Simulation summary

AlGaTeSe<sub>4</sub> (space group I-4)
functional: DFT (PBEsol)
average electron effective mass: 0.22 mₑ

ordered Al<sub>0.25</sub>Ga<sub>0.75</sub>P<sub>0.25</sub>As<sub>0.5</sub>Sb<sub>0.25</sub> (space group P1)
functional: SCAN
remark: doubtful
average electron effective mass: 0.15 mₑ

ordered Cu<sub>2</sub>Mo<sub>1.5</sub>W<sub>0.5</sub>O<sub>7</sub> (space group P1)
functional: r2SCAN meta-GGA
remark: doubtful
average electron effective mass: 4.82 mₑ

W<sub>3</sub>Se<sub>5</sub>S (space group Cm)
functional: rev-vdW-DF2
remark: doubtful
average electron effective mass: 0.66 mₑ

ordered GaTe<sub>0.25</sub>Se<sub>0.25</sub>S<sub>0.5</sub> (space group Pm)
functional: r2SCAN+D3(BJ)-ATM
average electron effective mass: 0.30 mₑ

MgAg2I4 (space group I-42m)
functional: DFT (PBEsol)
average electron effective mass: 0.23 mₑ

MgCdZn2TeSe3 (space group Pm)
functional: r2SCAN meta-GGA
average electron effective mass: 0.13 mₑ

HfGeO<sub>4</sub> (space group I4<sub>1</sub>/amd)
functional: mBEEF
average electron effective mass: 0.48 mₑ

ordered Hf<sub>0.75</sub>Zr<sub>0.25</sub>S<sub>0.5</sub>Se<sub>1.5</sub> (space group Pm), 2D slab, 1 layer thick
functional: rVV10
remark: doubtful
average electron effective mass: 0.38 mₑ

ScAsO<sub>4</sub> (space group Cmcm)
functional: revTPSS
average electron effective mass: 0.77 mₑ

ordered InP<sub>0.8</sub>Sb<sub>0.2</sub> (space group I-4)
functional: r2SCAN meta-GGA
average electron effective mass: 0.06 mₑ

SbAt<sub>3</sub> (space group R-3), 2D slab, 2 ML
functional: v2-sregTM
average electron effective mass: 0.24 mₑ

Sn2PtS6 (space group C2/m)
functional: r2SCAN+D3(BJ)
average electron effective mass: 0.46 mₑ

Ba4SrCaO6 (space group C2/m)
functional: r2SCAN meta-GGA
average electron effective mass: 0.52 mₑ

ordered Cs<sub>1.5</sub>K<sub>0.25</sub>Na<sub>0.25</sub>S (space group I-42m)
functional: r2SCAN meta-GGA
average electron effective mass: 0.37 mₑ

ordered Fr<sub>2</sub>Sb<sub>0.5</sub>As<sub>2.5</sub> (space group Cm)
functional: HSE06 hybrid DFT
average electron effective mass: 0.46 mₑ

ordered Mg<sub>0.5</sub>Zn<sub>0.5</sub>Ag<sub>2</sub>SiS<sub>4</sub> (space group Amm2)
functional: DFT-LDA
average electron effective mass: 0.20 mₑ

Na<sub>2</sub>PtS<sub>2</sub> (space group Immm)
functional: mTASK
remark: doubtful
average electron effective mass: 0.54 mₑ

Sb2Ga2O4SeS (space group I4mm)
functional: GAM
average electron effective mass: 0.40 mₑ

ScBiSe<sub>3</sub> (space group P2<sub>1</sub>/m)
functional: BEEF-vdW
average electron effective mass: 0.66 mₑ

SrCaBi2O6 (space group R3)
functional: DFT (PBEsol)
average electron effective mass: 0.43 mₑ

ordered PtSe<sub>0.75</sub>S<sub>0.25</sub> (space group P-1)
functional: HLE17
remark: doubtful: the gap is so narrow that the bands may be inverted
average electron effective mass: 0.43 mₑ

BiSbSe<sub>2</sub>Te (space group R3m), 2D slab, 2 ML
functional: rev-vdW-DF2
average electron effective mass: 0.09 mₑ

CdMg4ZnO6 (space group Cm)
functional: DFT (PBEsol)
average electron effective mass: 0.29 mₑ

Be2Ge2PAs3 (space group C2)
functional: HSE06 hybrid DFT
average electron effective mass: 0.32 mₑ

In<sub>2</sub>S<sub>5</sub> (space group C2/m)
functional: MS-PBEl
average electron effective mass: 0.34 mₑ

ordered OsSi<sub>0.5</sub>Ge<sub>0.5</sub> (space group P2<sub>1</sub>)
functional: DFT-LDA
remark: doubtful
average electron effective mass: 1.38 mₑ

Ag<sub>3</sub>AsSe<sub>4</sub> (space group Pmn2<sub>1</sub>)
functional: r2SCAN meta-GGA
average electron effective mass: 0.12 mₑ

Bi<sub>2</sub>Te<sub>3</sub> (space group R3m), 2D slab, 1 layer thick
functional: HISS
average electron effective mass: 0.10 mₑ

YLuCl<sub>6</sub> (space group Fm-3m)
functional: r2SCAN meta-GGA
remark: doubtful
average electron effective mass: 0.69 mₑ

ordered GaTe<sub>0.625</sub>Se<sub>0.375</sub> (space group Pm)
functional: rev-vdW-DF2
remark: doubtful: the gap is so narrow that the bands may be inverted
average electron effective mass: 0.14 mₑ

MgCu<sub>2</sub>TiS<sub>4</sub> (space group I-4)
functional: AM05
remark: doubtful
average electron effective mass: 1.35 mₑ